ordered Zr₀.₅Hf₀.₅O₂ (space group P4̄m2) | SevenNet-0 (machine-learned potential) | E_f -3.43 eV/atom